Relaxed structures from a DFT study of these cases:
- a Si vacancy with added H near the interface of SiO2 on Si0.75Ge0.25(001) strained to Si
- a Si vacancy near the interface of SiO2 on Si0.75Ge0.25(001) strained to Si

They can include metastable forms and reference structures, such as a clean host or a free molecule. Learned potentials proposed many of the starting structures, and made any amorphous part.

A periodic cell (Ge20H7O69Si112, net moment 1 μB), relaxed in HSE06:
208
Lattice="10.8886 0 0 0 10.8886 0 0.5327 0.1803 30.2467" pbc="T T T"
O 2.826 8.209 0.153
O 8.328 2.728 0.258
Si 4.421 4.136 0.646
Si 1.667 7.12 0.595
Si 3.943 9.333 0.623
Si 1.286 1.296 0.712
Si 9.157 9.123 0.742
Si 7.256 1.584 0.77
Si 9.441 3.795 0.843
Si 7.466 7.394 0.764
Si 2.823 5.435 1.839
Si 5.587 8.216 1.93
Si 2.823 0.043 1.963
Si 8.319 5.536 1.968
Si 0.104 8.217 1.958
Si 5.688 2.781 2.055
Si 8.299 10.864 2.087
Si 0.05 2.622 2.173
Si 4.208 6.791 3.247
Si 4.214 1.41 3.304
Si 1.508 4.085 3.298
Si 1.472 9.561 3.337
Si 7.001 4.162 3.395
Si 9.709 6.814 3.353
Si 6.857 9.562 3.387
Si 9.616 1.288 3.51
Si 2.871 8.178 4.638
Si 2.878 2.769 4.678
Ge 0.141 5.417 4.736
Ge 5.529 5.456 4.731
Si 8.303 8.193 4.669
Ge 5.505 0.029 4.762
Si 8.31 2.762 4.765
Ge 0.122 10.826 4.83
Ge 1.525 1.411 6.118
Si 4.18 4.079 6.131
Ge 1.532 6.837 6.107
Ge 6.957 6.852 6.107
Si 4.154 9.508 6.114
Ge 6.922 1.412 6.152
Si 9.663 4.066 6.153
Si 9.601 9.467 6.161
Si 11.016 2.733 7.521
Si 5.532 2.757 7.52
Si 2.855 5.439 7.511
Si 8.301 5.435 7.484
Si 10.993 8.149 7.504
Si 5.554 8.202 7.48
Si 2.841 10.883 7.496
Si 8.276 10.867 7.505
Si 9.639 1.347 8.836
Si 4.17 1.383 8.848
Si 6.941 4.085 8.847
Si 4.221 6.825 8.832
Si 1.474 9.518 8.835
Si 1.496 4.074 8.878
Si 9.646 6.78 8.855
Si 6.898 9.535 8.875
Si 2.859 2.734 10.247
Si 8.301 2.716 10.182
Ge 5.552 5.432 10.236
Si 8.278 8.148 10.181
Si 2.884 8.205 10.171
Ge 10.982 10.857 10.24
Ge 10.984 5.399 10.271
Ge 5.498 10.912 10.259
Ge 6.891 1.447 11.633
Si 9.594 4 11.641
Ge 1.558 6.843 11.581
Ge 6.927 6.837 11.649
Si 9.568 9.485 11.584
Ge 1.495 1.365 11.651
Si 4.193 4.076 11.652
Si 4.119 9.559 11.653
Si 10.991 8.183 12.901
Si 8.208 10.839 12.919
Si 10.994 2.687 13.041
Si 8.215 5.344 12.993
Si 2.902 5.454 13.03
Si 5.529 8.243 12.967
Si 5.537 2.799 13.098
H 10.941 5.449 13.082
Si 2.792 10.879 13.114
Si 10.083 6.316 13.967
Si 9.583 1.225 14.258
Si 6.844 9.584 14.335
Si 4.204 1.385 14.432
Si 1.562 4.035 14.355
Si 4.274 6.88 14.354
Si 1.351 9.439 14.376
Si 6.929 4.132 14.511
Si 10.521 10.434 15.634
Si 8.304 2.577 15.659
Si 2.771 8.107 15.675
Si 3.029 2.899 15.793
Ge 11.095 5.291 15.869
Ge 5.851 5.856 15.873
Ge 5.517 10.881 15.862
O 0.384 0.311 16.872
Si 10.016 3.481 16.938
O 2.195 2.187 17.036
Si 4.211 4.579 17.025
Si 7.226 1.093 17.136
Si 1.796 6.523 17.109
Si 8.876 9.298 17.118
Si 3.922 9.556 17.069
Si 0.672 1.795 17.443
Ge 7.14 7.444 17.501
O 2.997 5.526 17.613
O 8.184 10.725 17.606
H 2.991 10.491 17.753
O 4.968 3.864 18.269
H 9.566 3.861 18.29
O 9.858 8.796 18.343
O 6.825 1.998 18.436
O 1.096 7.188 18.414
Si 5.349 8.595 18.618
O 0.517 1.635 19.026
Si 6.286 3.392 19.066
O 7.444 4.535 19.064
Si 10.603 7.592 19.14
O 9.629 6.286 19.204
Si 8.013 6.044 19.36
O 5.845 9.925 19.456
O 4.781 7.545 19.753
Si 10.926 1.315 20.509
O 5.795 3.129 20.566
O 11.011 8.135 20.603
O 9.31 1.185 20.72
O 0.663 10.765 20.937
O 7.772 6.322 20.954
Si 5.59 10.441 20.972
O 4.611 0.823 21.065
O 3.208 2.987 21.257
O 0.562 2.558 21.363
Si 4.574 7.677 21.361
Si 4.682 2.387 21.469
Si 10.893 9.427 21.562
O 7.008 10.901 21.569
O 3.062 7.224 21.705
Si 8.568 0.242 21.822
O 1.568 4.943 21.818
O 4.891 9.216 21.775
O 9.311 9.694 21.808
Si 1.807 3.333 22.006
O 5.569 6.727 22.194
Si 7.057 6.145 22.399
Si 2.369 6.089 22.625
O 7.008 4.591 22.864
O 5.21 2.6 22.984
O 0.742 9.154 22.96
O 8.748 0.919 23.269
O 3.542 5.293 23.4
O 1.794 2.808 23.524
O 7.773 6.994 23.579
O 1.43 6.766 23.739
Si 6.23 3.535 23.821
H 2.243 3.292 24.22
Si 0.691 8.123 24.192
O 10.069 7.757 24.547
O 7.238 2.574 24.629
Si 8.119 1.223 24.713
O 5.396 4.379 24.924
Si 3.99 5.156 24.933
Si 8.611 7.248 24.939
O 7.208 10.841 25.174
O 1.394 8.776 25.47
O 2.814 4.264 25.612
O 4.12 6.61 25.592
O 9.359 1.484 25.713
O 8.722 5.845 25.754
O 7.967 8.4 25.888
O 5.457 8.876 25.992
Si 6.907 9.593 26.167
H 2.892 10.685 26.164
O 0.778 2.745 26.415
Si 4.565 7.708 26.688
Si 2.173 9.513 26.672
Si 10.17 2.272 26.858
Si 2.056 3.609 26.881
O 9.354 3.635 27.205
Si 8.972 5.213 27.221
O 3.245 8.433 27.279
O 3.127 2.649 27.607
O 5.292 4.196 27.675
O 6.95 10.22 27.667
O 5.407 6.881 27.81
O 1.102 9.996 27.786
O 1.643 4.819 27.851
O 10.188 6.048 27.922
O 5.387 1.486 27.984
O 10.344 1.211 28.077
O 7.608 5.393 28.062
Si 4.583 2.856 28.268
Si 6.031 5.484 28.351
Si 6.164 0.266 28.727
Si 0.577 5.565 28.799
Si 11.02 10.804 28.791
O 9.923 9.778 29.412
O 1.37 6.77 29.521
O 5.11 10.228 29.537
H 7.726 7.336 29.576
O 7.222 0.964 29.716
O 4.431 3.151 29.852
O 10.908 4.498 29.864
H 2.38 2.423 29.995
O 5.788 5.389 29.956
O 0.947 0.395 30.094

A periodic cell (Ge20H7O69Si112, charge -1), relaxed in HSE06:
208
Lattice="10.8886 0 0 0 10.8886 0 0.5327 0.1803 30.2467" pbc="T T T"
O 2.829 8.212 0.155
O 8.329 2.731 0.262
Si 1.671 7.122 0.604
Si 3.946 9.335 0.632
Si 1.291 1.297 0.716
Si 4.424 4.139 0.654
Si 7.257 1.587 0.778
Si 7.471 7.398 0.774
Si 9.163 9.127 0.753
Si 9.44 3.797 0.854
Si 2.826 5.437 1.847
Si 5.591 8.22 1.94
Si 2.826 0.046 1.971
Si 8.324 5.539 1.978
Si 0.11 8.22 1.968
Si 5.691 2.785 2.064
Si 8.302 10.868 2.095
Si 0.052 2.62 2.179
Si 4.218 1.414 3.314
Si 1.511 4.086 3.306
Si 4.213 6.795 3.257
Si 1.477 9.565 3.348
Si 7.004 4.166 3.405
Si 9.714 6.818 3.363
Si 6.862 9.566 3.398
Si 9.619 1.291 3.521
Si 2.877 8.184 4.649
Si 2.883 2.773 4.69
Ge 0.148 5.421 4.746
Ge 5.535 5.462 4.743
Si 8.311 8.198 4.681
Ge 5.511 0.035 4.774
Si 8.314 2.766 4.776
Ge 0.127 10.831 4.841
Ge 1.53 1.416 6.131
Si 4.187 4.085 6.143
Ge 1.539 6.842 6.118
Ge 6.963 6.86 6.119
Si 4.16 9.515 6.126
Ge 6.928 1.418 6.166
Si 9.667 4.072 6.163
Si 9.61 9.472 6.176
Si 0.132 2.74 7.532
Si 5.54 2.766 7.535
Si 2.864 5.448 7.524
Si 8.308 5.443 7.496
Si 5.563 8.211 7.494
Si 11.006 8.156 7.521
Si 2.848 10.89 7.509
Si 8.283 10.872 7.518
Si 9.644 1.353 8.848
Si 4.23 6.835 8.846
Si 4.179 1.388 8.86
Si 1.502 4.081 8.886
Si 6.951 4.095 8.861
Si 9.654 6.788 8.867
Si 1.491 9.524 8.857
Si 6.906 9.543 8.894
Si 8.304 2.72 10.197
Si 2.912 8.221 10.199
Si 8.29 8.155 10.199
Si 2.865 2.742 10.254
Ge 5.567 5.449 10.251
Ge 10.995 5.408 10.282
Ge 5.507 10.924 10.276
Ge 10.985 10.86 10.252
Ge 1.566 6.857 11.592
Si 9.558 9.512 11.606
Ge 1.502 1.37 11.656
Ge 6.908 1.448 11.656
Si 9.605 4.006 11.651
Si 4.199 4.09 11.657
Ge 6.922 6.864 11.676
Si 4.163 9.556 11.695
Si 10.993 8.201 12.906
Si 11.001 2.687 13.05
Si 8.22 5.354 12.993
Si 2.92 5.474 13.038
Si 5.622 8.32 13.047
Si 8.158 10.812 12.959
Si 5.536 2.806 13.097
H 10.953 5.458 13.068
Si 2.803 10.886 13.115
Si 10.092 6.326 13.952
Si 9.586 1.207 14.245
Si 4.308 6.908 14.344
Si 4.22 1.378 14.44
Si 1.583 4.037 14.352
Si 1.363 9.448 14.382
Si 6.938 4.133 14.509
Si 7.109 9.397 14.518
Si 8.308 2.564 15.646
Si 10.527 10.426 15.647
Si 2.793 8.114 15.675
Si 3.044 2.895 15.793
Ge 11.106 5.296 15.85
Ge 5.576 10.826 15.756
Ge 5.861 5.857 15.873
O 0.402 0.325 16.87
Si 10.016 3.489 16.913
O 2.201 2.208 17.048
Si 4.222 4.577 17.015
Si 8.833 9.261 17.004
Si 3.972 9.579 17.036
Si 7.205 1.061 17.096
Si 1.807 6.523 17.094
Si 0.673 1.811 17.43
Ge 7.147 7.408 17.517
O 3.004 5.522 17.606
O 8.165 10.688 17.558
H 3.048 10.516 17.728
O 4.976 3.868 18.271
H 9.575 3.875 18.265
O 9.826 8.752 18.255
O 6.814 1.966 18.413
O 1.089 7.17 18.402
Si 5.355 8.58 18.605
O 0.502 1.663 19.021
Si 6.289 3.358 19.052
O 7.458 4.487 19.097
Si 10.574 7.583 19.083
O 9.622 6.264 19.203
Si 8.004 6.014 19.363
O 5.858 9.898 19.473
O 4.743 7.551 19.748
Si 10.907 1.321 20.492
O 10.974 8.146 20.55
O 5.786 3.081 20.553
O 9.291 1.193 20.718
O 0.64 10.767 20.917
O 7.789 6.288 20.973
Si 5.584 10.42 20.976
O 4.585 0.79 21.076
O 3.196 2.966 21.257
O 0.546 2.545 21.377
Si 4.565 7.665 21.352
Si 4.67 2.357 21.457
Si 10.867 9.421 21.52
O 6.988 10.913 21.589
O 3.052 7.219 21.716
Si 8.554 0.245 21.816
O 1.562 4.929 21.82
O 4.898 9.194 21.794
O 9.29 9.695 21.796
Si 1.797 3.318 22.004
O 5.558 6.699 22.176
Si 7.046 6.124 22.394
Si 2.357 6.08 22.622
O 6.994 4.573 22.874
O 0.721 9.132 22.918
O 5.193 2.58 22.977
O 8.75 0.912 23.27
O 3.53 5.285 23.404
O 1.79 2.801 23.528
O 7.744 6.977 23.591
O 1.412 6.755 23.737
Si 6.212 3.513 23.816
H 2.245 3.29 24.216
Si 0.672 8.12 24.163
O 10.05 7.762 24.534
O 7.22 2.555 24.63
Si 8.116 1.215 24.709
O 5.378 4.352 24.926
Si 3.983 5.148 24.931
Si 8.599 7.241 24.935
O 7.214 10.829 25.179
O 1.378 8.788 25.436
O 2.802 4.27 25.62
O 4.13 6.603 25.585
O 9.353 1.49 25.714
O 8.731 5.841 25.754
O 7.956 8.385 25.897
O 5.449 8.88 26.003
Si 6.905 9.587 26.175
H 2.885 10.679 26.154
O 0.773 2.745 26.426
Si 2.156 9.507 26.649
Si 4.556 7.704 26.685
Si 10.164 2.272 26.862
Si 2.052 3.61 26.889
O 9.349 3.636 27.213
Si 8.972 5.216 27.225
O 3.222 8.421 27.256
O 3.128 2.65 27.609
O 5.294 4.197 27.677
O 6.95 10.219 27.673
O 5.393 6.882 27.815
O 1.085 9.991 27.764
O 1.641 4.817 27.863
O 10.188 6.048 27.928
O 5.387 1.486 27.987
O 10.336 1.208 28.077
O 7.604 5.404 28.056
Si 4.584 2.858 28.272
Si 6.027 5.488 28.355
Si 6.165 0.267 28.734
Si 0.576 5.567 28.809
Si 11.023 10.802 28.787
O 9.932 9.78 29.42
O 1.371 6.773 29.527
O 5.11 10.229 29.541
H 7.733 7.341 29.585
O 7.222 0.969 29.72
O 4.436 3.155 29.855
O 10.906 4.5 29.871
H 2.386 2.435 30.011
O 5.79 5.391 29.958
O 0.973 0.397 30.072

A periodic cell (Ge20H7O69Si112, charge -2, net moment 1 μB), relaxed in HSE06:
208
Lattice="10.8886 0 0 0 10.8886 0 0.5327 0.1803 30.2467" pbc="T T T"
O 2.83 8.193 0.168
O 8.335 2.714 0.273
Si 1.674 7.098 0.618
Si 1.298 1.282 0.727
Si 4.425 4.132 0.658
Si 3.948 9.316 0.655
Si 7.258 1.571 0.787
Si 7.477 7.387 0.792
Si 9.166 9.116 0.771
Si 9.449 3.781 0.864
Si 2.835 5.424 1.87
Si 2.83 0.032 1.99
Si 8.34 5.53 1.994
Si 0.113 8.201 1.982
Si 5.598 8.208 1.963
Si 5.694 2.775 2.071
Si 8.303 10.856 2.114
Si 0.061 2.607 2.192
Si 4.224 1.404 3.338
Si 1.522 4.07 3.332
Si 4.223 6.782 3.28
Si 7.017 4.155 3.414
Si 9.718 6.811 3.398
Si 1.483 9.546 3.362
Si 6.868 9.556 3.426
Si 9.627 1.282 3.536
Si 2.894 2.761 4.726
Si 2.885 8.173 4.671
Si 8.313 8.194 4.727
Ge 5.523 0.03 4.806
Si 8.33 2.764 4.793
Ge 0.164 5.413 4.777
Ge 5.555 5.452 4.761
Ge 0.138 10.819 4.855
Ge 1.537 1.392 6.163
Ge 6.949 1.423 6.191
Si 4.215 4.08 6.169
Si 9.683 4.061 6.196
Ge 1.559 6.834 6.153
Ge 6.962 6.848 6.167
Si 4.164 9.503 6.153
Si 9.621 9.483 6.21
Si 8.327 5.434 7.535
Si 5.548 8.203 7.542
Si 11.016 8.155 7.543
Si 0.148 2.721 7.569
Si 5.57 2.767 7.571
Si 2.906 5.446 7.556
Si 2.86 10.872 7.551
Si 8.31 10.905 7.563
Si 4.206 1.383 8.885
Si 9.658 1.383 8.943
Si 1.557 4.053 8.889
Si 6.974 4.096 8.92
Si 4.225 6.835 8.937
Si 9.669 6.795 8.896
Si 1.485 9.514 8.902
Si 6.919 9.555 8.891
Ge 11.053 5.388 10.245
Si 8.292 8.188 10.199
Si 2.914 2.732 10.294
Si 8.339 2.781 10.32
Ge 5.618 5.463 10.324
Si 2.841 8.187 10.292
Ge 10.998 10.848 10.321
Ge 5.538 10.921 10.296
Ge 1.554 1.355 11.694
Ge 6.925 1.439 11.717
Si 4.258 4.075 11.709
Si 9.695 4.122 11.727
Ge 1.483 6.796 11.703
Ge 7.069 6.83 11.732
Si 9.622 9.416 11.659
Si 4.153 9.562 11.685
Si 11.077 2.741 13.044
Si 10.654 7.792 13.042
Si 5.563 8.224 12.967
Si 8.257 10.814 12.973
Si 2.905 5.41 13.068
Si 5.638 2.861 13.187
Si 8.727 5.748 13.154
Si 2.806 10.83 13.163
Si 9.628 1.306 14.231
Si 1.256 9.257 14.221
Si 4.254 6.896 14.347
Si 7.199 4.304 14.417
Si 6.831 9.569 14.395
Si 4.204 1.441 14.504
Si 1.531 4.091 14.458
H 8.927 7.292 15.234
Si 10.876 10.698 15.527
Ge 10.914 5.537 15.63
Si 8.439 2.713 15.674
Si 2.722 8.113 15.655
Ge 5.793 5.733 15.781
Si 3.037 2.957 15.899
Si 8.086 8.313 15.901
Ge 5.561 10.95 15.889
O 1.083 0.756 16.3
Si 10.213 3.633 16.909
Si 4.216 4.595 17.023
Si 1.749 6.444 17.029
Si 3.892 9.608 17.015
Si 7.322 1.217 17.094
Si 9.38 9.788 17.072
Si 0.846 1.942 17.382
O 2.371 2.516 17.39
Ge 6.81 7.186 17.537
O 3.052 5.598 17.606
O 8.4 10.989 17.648
H 2.992 10.537 17.748
H 9.743 3.937 18.285
O 5.033 4.015 18.319
O 6.807 2.045 18.412
O 1.08 7.149 18.369
O 10.011 8.988 18.371
Si 5.214 8.564 18.593
O 0.379 1.211 18.767
Si 6.327 3.435 19.064
Si 10.638 7.673 19.085
O 7.558 4.494 19.154
O 9.555 6.458 19.175
Si 7.983 6.06 19.353
O 5.844 9.85 19.441
O 4.619 7.586 19.79
Si 10.941 1.246 20.327
O 5.839 3.128 20.571
O 11.068 8.152 20.586
O 9.35 1.185 20.705
O 0.662 2.611 20.918
Si 5.617 10.419 20.93
O 4.64 0.81 21.024
O 7.735 6.351 20.962
O 0.708 10.792 20.978
O 3.255 2.999 21.232
Si 4.716 2.371 21.428
Si 4.528 7.714 21.391
Si 10.934 9.431 21.549
O 7.041 10.891 21.513
O 1.587 4.98 21.661
Si 8.596 0.241 21.788
Si 1.781 3.358 21.788
O 3.02 7.311 21.817
O 4.928 9.233 21.811
O 9.353 9.702 21.808
O 5.512 6.715 22.195
Si 7.008 6.147 22.385
Si 2.313 6.086 22.585
O 6.974 4.593 22.865
O 5.207 2.559 22.966
O 0.76 9.136 22.965
O 8.722 0.92 23.25
O 1.543 2.832 23.298
O 3.461 5.261 23.374
O 7.705 6.982 23.598
O 1.305 6.68 23.697
Si 6.202 3.518 23.801
H 2.003 3.252 24.028
Si 0.647 8.077 24.164
O 10.007 7.786 24.515
O 7.215 2.569 24.627
Si 8.092 1.213 24.692
O 5.339 4.348 24.896
Si 3.931 5.121 24.896
Si 8.57 7.243 24.933
O 7.184 10.827 25.165
O 1.366 8.665 25.471
O 2.758 4.221 25.572
O 4.075 6.574 25.571
O 9.329 1.47 25.705
O 8.729 5.846 25.755
O 7.933 8.385 25.902
O 5.427 8.854 25.977
H 2.838 10.616 26.104
Si 6.874 9.582 26.162
O 0.764 2.701 26.401
Si 2.135 9.451 26.649
Si 4.54 7.672 26.663
Si 10.151 2.247 26.849
Si 2.036 3.581 26.863
O 9.356 3.625 27.193
Si 8.973 5.205 27.22
O 3.226 8.398 27.269
O 3.12 2.641 27.597
O 5.295 4.17 27.666
O 6.917 10.211 27.66
O 1.618 4.792 27.831
O 5.394 6.85 27.778
O 1.071 9.963 27.757
O 10.185 6.034 27.934
O 5.365 1.467 28.002
O 7.602 5.379 28.05
O 10.326 1.183 28.064
Si 4.571 2.845 28.274
Si 6.024 5.464 28.343
Si 6.155 0.254 28.746
Si 0.577 5.542 28.808
Si 11.021 10.786 28.788
O 9.934 9.771 29.434
O 1.389 6.735 29.529
H 7.736 7.328 29.603
O 5.114 10.21 29.56
O 7.225 0.958 29.717
O 4.424 3.156 29.852
O 10.907 4.47 29.863
O 5.781 5.38 29.944
H 2.396 2.425 30.029
O 0.988 0.396 30.053
